Calculated properties

Q: What does rev-vdW-DF2//r2SCAN+rVV10 give for the reaction O-H* + AlHMe2 → O-AlMe2* + H2 (AlHMe2 = hydridodimethylaluminium) on methylated a-SiO₂ (SiOCH model) with 2.8 Si-CH₃ and 1.4 OH per nm² (supercell area of 1.45 nm²) (remark: not checked against measurements; one patch of a glass that a learned potential made; the slab may have a lower form)?
A: The ΔE_rxn (separated reactants → adsorbed products) is -1.89 eV, the net reaction energy with reactants and products at infinite separation is -1.84 eV and the product desorption energy is 0.06 eV.

Task: estimate the r2SCAN with spin–orbit coupling result for vulcanite copper monotelluride (relaxed using the r2SCAN functional, a the shortest axis and c the longest) (remark: without dispersion, so weakly bound layers or chains may lie too far apart; the lattice has imaginary phonons at 295 K in one or more functionals).
Answer: ⟨vF⟩ 8.68 ×10⁵ m/s

Task: estimate the scalar-relativistic Hartree-Fock result for a neutral Pd atom interacting with a neutral Tl atom in vacuum (lowest state found, classical two-body scattering using the repulsive portion of V(R), COM collision energy) (remark: not checked against measurements).
Answer: transport cross-section σtr at E = 100 eV 5.79 Å², transport cross-section σtr at E = 300 eV 3.75 Å², transport cross-section σtr at E = 1000 eV 2.15 Å² and transport cross-section σtr at E = 3000 eV 1.21 Å²

Q: What does RPBE at r2SCAN's lattice give for the complex formed by a Si substitutional on Hf and the Cu interstitial in monoclinic hafnia (C1-symmetric defect with net charge -1)?
A: The mean separation of the defect's silicon atom from 3 neighbouring oxygen atoms is 1.712 Å.

Task: estimate the rev-vdW-DF2 result for adsorbed RhCl on Rh(111) (remark: this method missed its lab check).
Answer: formation energy referenced to solid Rh and gas-phase HCl and H₂ 0.24 eV

Task: estimate the r2SCAN-D4//ωB97X-D3(BJ) result for the Co(CO)₂(NO)⁻ + PH₃⁺ ion-pair channel of gas-phase Co(CO)₂(NO)(PH₃) under electron impact (remark: not checked against measurements).
Answer: thermochemical onset at 0 K 9.21 eV

Task: estimate the r²SCAN result for O_i defect in amorphous In-Zn oxide, cation ratio In:Zn = 1:1 (at a site where it rests at charge 0 as a peroxide ion, with O bonded to Zn at 1.99 Å, Zn at 2.16 Å, In at 2.21 Å, and O bonded to Zn at 2.12 Å, Zn at 2.19 Å, In at 2.30 Å) (remark: a learned potential made the glass; not checked against measurements, and a related check on crystals missed; one site in one model).
Answer: transition level (0/-2) above Ev 0.62 eV

Task: estimate the r2SCAN+rVV10 result for MeOH adsorbed on AlN(0001), with NH2 on three in four of the top Al atoms and NH3 on the rest (1.00 intact molecules per nm²) (remark: not checked against measurements; the slab has an unscreened polarization field).
Answer: adsorbate binding energy Eb (more negative = stronger binding) -0.43 eV

Q: What does r2SCAN-D4//ωB97X-D3(BJ) give for the gas-phase dissociative electron attachment e⁻ + RhCp(N2) → Rh(N2)⁻ + Cp (remark: not checked against measurements; a ground state's spin is unsure)?
A: The thermochemical onset at 0 K is 2.08 eV.

Task: estimate the r2SCAN + one-dimensional multiphonon theory with HSE06 coupling result for a P substitutional on Si in β-silicon nitride (μ_tot(q = -1) = 0 μB, μ_tot(q = -2) = 1 μB) (remark: it has rearranged away from the named sites; one charge is never the lowest (negative U); such values missed their lab check badly, and real capture can be far faster).
Answer: electron-capture cross section of the -1 charge state at 300 K, direct multiphonon process 1.6e-21 cm²

Task: estimate the r²SCAN result for a Zn atom (bonded to 4 O; 2.98 Å from the defect) at an O vacancy (charge 0; the missing O was bonded to 4 Zn; nearest metals Zn at 1.5 Å, Zn at 1.5 Å, Zn at 1.8 Å, Ga at 2.9 Å and Zn at 3.0 Å) in amorphous GaZnO_x (Ga/Zn = 1/2) (remark: such values missed their lab check; a learned potential made the glass).
Answer: C_Q(⁶⁷Zn) 22.8 MHz and electric-field-gradient (EFG) asymmetry η 0.83

Q: What does r2SCAN+rVV10 give for Na on W's site in free-standing monolayer 2H-WSe2 (remark: a lower bound, as the guest's own compounds aren't counted; not checked against measurements)?
A: The formation energy in charge state 0, W-rich conditions, with Na in equilibrium with bcc Na is 3.83 eV and the formation energy in charge state 0, Se-rich conditions, with Na in equilibrium with bcc Na is 2.21 eV.

Q: What does HSE06 on r2SCAN geometries give for an O atom (bonded to 3 In and 1 Zn; 2.69 Å from the defect) at an O vacancy holding one H (charge +1; as H on metal; the missing O was bonded to 3 In and 1 Zn; nearest metals In at 1.9 Å, In at 2.5 Å, Zn at 2.6 Å, In at 2.7 Å and In at 3.3 Å) in amorphous In-Ga-Zn oxide (In:Ga:Zn = 2:1:1) (remark: such values missed their lab check; a learned potential made the glass; includes a lasting rearrangement of the glass)?
A: The C_Q (e²qQ/h) of ¹⁷O is -2.78 MHz.

Q: What does ωB97M-V//ωB97X-D3(BJ) give for bond scission in a free GeCl₃(OCH₂CF₃) molecule to form GeCl₃ and OCH₂CF₃ (remark: not checked against measurements)?
A: The dissociation energy at 0 K is 3.61 eV.

Q: What does r2SCAN+rVV10 give for the reaction Si-O + H2O → Si-OH + H-O of one molecule with one Si-O bond in Hf₂Si₂O₅N₂ in non-crystalline form (one Si–O bond (1.64 Å) chosen for a low-lying TS, with 3 O and 1 N around the attacked Si, and 1 Si and 2 Hf around the leaving O, whose other bonds lie at 90° and 138° to it) (remark: a learned potential made the glass; the attacked bond doesn't fully break)?
A: The computed transition-state band gap at Γ is 3.26 eV and the computed Γ–Γ gap of the periodic cell in the product configuration is 3.27 eV.

Task: estimate the r2SCAN with HSE06 band edges result for an As substitutional on Zn in sphalerite zinc selenide (remark: such peaks were too low in GaN).
Answer: emission peak energy for radiative hole capture in charge state 0 0.89 eV

Task: estimate the RPBE//rev-vdW-DF2 result for an adlayer of CH3O on Si-terminated tetragonal MoSi2(112) (1.24 nm² cell) (remark: not checked against measurements; the surface itself rearranges; at best metastable in rev-vdW-DF2; may be far too high, as forms that rebuild the surface were set aside).
Answer: E_f/adsorbate (mean) at 12.1 per nm², gas references CH₄, H₂O and H₂ 1.70 eV

Task: estimate the r2SCAN+rVV10//rev-vdW-DF2 result for the reaction N2* → 2 N* on Si-terminated CoSi2(111) (remark: not checked against measurements; the surface itself rearranges).
Answer: reaction energy for separately adsorbed reactants and products 0.64 eV

Task: estimate the transition-state theory on r2SCAN+rVV10 result for the reaction Si2H6(g) + H* → SiH3* + SiH4(g) (exchange with a surface group; the two bonds swap partners) at a surface Ge atom on H-terminated Ge(001)-(2×1) (surface supercell of 2.56 nm²) (remark: not checked against measurements).
Answer: lg(r/s⁻¹) per free surface site, gas → TS, 1 Torr, 300 °C -13.8, lg(r/s⁻¹) per free surface site, gas → TS, 1 Torr, 400 °C -11.3, lg(r/s⁻¹) per free surface site, gas → TS, 1 Torr, 500 °C -9.4, log10(k/s⁻¹) from the adsorbed state at 300 °C -6.0, log10(k/s⁻¹) from the adsorbed state at 400 °C -3.2 and log10(k/s⁻¹) from the adsorbed state at 500 °C -1.0

Task: estimate the HSE result for a Si vacancy near the HfO₂/Si(001) interface (on the Si side, 1.7 Å from interface 1 (HfO₂ on the top (001) face of Si), site with 4 Si nearest neighbors) (remark: one site in one model).
Answer: net spin polarization N↑ − N↓ in charge state 0 0.00 μ_B and d_min(Si–Si) across the vacancy, q = 0 2.90 Å

Q: What does rev-vdW-DF2 give for the Si-terminated NbSi₂(10-12) surface with one Si atom at 1.9 Å depth replaced by Hf?
A: The vertical position of Hf above the clean surface's outermost atoms is -1.90 Å, the distance of Hf from the ideal lattice position is 0.11 Å, the distance between Hf and the closest Nb atom is 2.70 Å, the distance between Hf and the closest Si atom is 2.71 Å, the Bader charge on Hf is 1.00 e and the largest atomic displacement in the host lattice is 0.58 Å.

Task: estimate the CCSD(T)//PBE0-D3(BJ) result for the gas-phase reaction SiF2(CH3)2 → SiF(CH2)(CH3) + HF (remark: not checked against measurements).
Answer: enthalpy change for the reaction at 298 K 391.9 kJ/mol

Task: estimate the CCSD(T)//ωB97X-D3(BJ) result for dissociative ionization of gaseous PH(SiH₃) to PH⁺ + SiH₃ + 2e⁻ by electron impact (remark: not checked against measurements).
Answer: thermochemical onset at 0 K 12.90 eV

Task: estimate the r²SCAN result for cleavage on the (010) plane of orthorhombic HfSi₂ (hafnium disilicide) (Cmcm) (C49 structure, axes c < a < b, with a stepped cut in a cell of 3.64 × 7.31 Å) (remark: not checked against measurements).
Answer: ideal work of separation to form two relaxed surfaces in the most favorable configuration found with r2SCAN 3.32 J/m2

Task: estimate the r²SCAN result for the recoil ejection of SiCl3 from the surface of H-passivated Si(111) (initially one H per top-layer Si) with HCl added at a coverage of 2.6 nm⁻² (center-of-mass impulse on SiCl₃ along the outward normal, with its Si atom 0.82 Å below the highest atom and 1 Si-Si bond to the substrate, cell area 1.15 nm², T = 0 K) (remark: Bader's method divides the host's own bonds unreliably).
Answer: pre-kick Bader charge of the kicked Si 1.85 e and pre-recoil average Bader net charge of the silicon atoms bonded to it 0.08 e

Q: What does r²SCAN give for an In atom (bonded to 6 O; to 5 O without the defect; 2.97 Å from the defect) at interstitial H (charge -1; as a hydroxyl; nearest metals Ga at 2.4 Å, In at 2.8 Å, In at 3.0 Å, In at 3.1 Å and In at 3.1 Å) in amorphous oxide with a metal composition of In:Ga:Zn = 10:1:1 (remark: such values missed their lab check, which had only other elements; a learned potential made the glass; metals trap two of the electrons, and in HSE06 such forms are almost never as stable as charge +1; includes a lasting rearrangement of the glass)?
A: The ¹¹⁵In NMR quadrupolar coupling parameter C_Q is 171 MHz and the electric-field-gradient (EFG) asymmetry η is 0.68.

Task: estimate the scalar-relativistic MP2 result for a neutral Ne atom interacting with a neutral Ge atom in vacuum (lowest-energy state found, with respect to the isolated atoms) (remark: not checked against measurements; less sure, as one determinant describes the pair poorly).
Answer: potential energy of interaction with the atoms 0.7 Å apart 229.9 eV

Task: estimate the rev-vdW-DF2//r2SCAN+rVV10 result for the etch step *GaF2 + *N + HF(g) + HF(g) → *GaF2-F + *N-H + HF(g) (HF splitting its H-F bond over GaF2 and N, with a second HF as the proton's relay) on GaN(0001), with three F for every four top Ga atoms (cell area 1.05 nm²) (remark: not checked against measurements; a barrierless path may exist; a higher saddle may lie on the way; other bonds change too; the polar slab has an unscreened field; the product isn't quite the equation's; the saddle covers only a later part of the step; the saddle covers only part of the step).
Answer: reverse barrier from the adsorbed products 0.74 eV

Task: estimate the DFT-LDA result for rutile-type TiO₂ with 1 Ge substituted for Ti per 8 formula units ((001) layer, -2% equibiaxial strain, C2/m monodomain, rutile aristotype axes a ≤ b, constant-strain conditions at 0 K) (remark: the same calculation in r2SCAN+rVV10 missed its lab check; undoped rutile TiO2 comes out much too soft).
Answer: out-of-plane dielectric constant between fields of ±1 MV/cm 123, P_ind normal to the film (E = 1 MV/cm) 10.81 μC/cm² and out-of-plane energy storage density at 1 MV/cm 5.31 J/cm³

Task: estimate the r2SCAN-D4//ωB97X-D3(BJ) result for the gas-phase dissociative ionization e⁻ + InMe(nPr) → In(nPr)⁺ + CH3 + 2 e⁻ (remark: not checked against measurements).
Answer: thermochemical onset at 0 K 7.85 eV

Q: What does r²SCAN give for a Ga atom (bonded to 4 O; 3.04 Å from the defect) at an O vacancy (charge 0; the missing O was bonded to 2 In and 1 Ga; nearest metals In at 1.8 Å, In at 2.3 Å, Ga at 3.0 Å, Ga at 3.1 Å and Ga at 3.3 Å) in amorphous InGaO_x (In/Ga = 1/1) (remark: not checked against measurements; a learned potential made the glass; with the core hole its sign may differ)?
A: The initial-state Ga 1s binding energy relative to the average for gallium in the defect-free film is 0.06 eV and the ΔEB(Ga 1s, initial state) with respect to the same site in the defect-free cell is -0.05 eV.

Q: What does PBE0-D3(BJ) on r2SCAN+rVV10 geometries give for one CH4 molecule in Si₄O₅N₂ in non-crystalline form (deepest energy well in a single cell, centered 2.84 Å from the closest atom of the undisturbed matrix, with a closest contact of 2.54 Å between H and O) (remark: not checked against measurements; a learned potential made the glass)?
A: The incorporation energy E_inc (free-gas reference, negative means bound) is -0.10 eV.